DFT results

Within GGA-PBE, Sr(IO3)2 (C2/c) is found to have a magnetic moment per atom of 0.00 μ_B/atom. Within r2SCAN+U, quadruple perovskite CeCu3Fe4O12 is found to have a magnetic moment per atom of 0.00 μ_B/atom.